Calculated properties

LDA run on wurtzite cadmium selenide, -1% biaxial strain parallel to (10-10) finished: energy relative to the unstrained cell = 1.288 meV/atom, mean in-plane stress, positive in tension = -0.748 GPa